Calculated properties

Fe<sub>2</sub>Pd<sub>3</sub>Au (No. 123) (without spin polarization) was studied in OFR2, where its DOS near E<sub>F</sub> (about ±0.4 eV) equals 1.819 states/eV per atom.

CsMg<sub>2</sub>Hg<sub>2</sub>As<sub>3</sub> (No. 47) was studied in revTPSS (remark: doubtful: it includes the strain energy of another functional's geometry), where its formation energy from the elements equals -0.4 eV/atom.

Within HLE17, YTaN<sub>2</sub>O (No. 46) is found to have a harmonic mean of the directional hole effective masses of 1.741 mₑ.

Ag4Al3GaTe8 (Cm) (-3% uniaxial strain along [001]) was studied in DFT-PBEsol, where its calculated VBM–CBM gap equals 0.0 eV.

Within r2SCAN+SOC, Be<sub>2</sub>Sn<sub>2</sub>P<sub>3</sub>Sb (No. 5) is found to have a V/N of 22 Å³ per atom.

Within SevenNet-0 (machine-learned potential), MgCdZn<sub>2</sub>TeSe<sub>3</sub> (No. 6) is found to have a V/N of 27 Å³ per atom.

gallium tantalate (No. 65) was studied in DFT-PBEsol, where its formation energy from the elements equals -2.5 eV/atom.

K₂BaPtO₄ (I-4m2) was studied in SevenNet-0 (machine-learned potential), where its elastic tensor component C<sub>44</sub> equals 11.23 GPa, its Poisson's ratio (Hill) equals 0.328, its speed of sound (longitudinal, polycrystalline) equals 3.983 km s⁻¹, its transverse elastic wave velocity in the polycrystal equals 2.014 km s⁻¹ and its Debye temperature Θ<sub>D</sub> from the average sound velocity equals 253.1 K.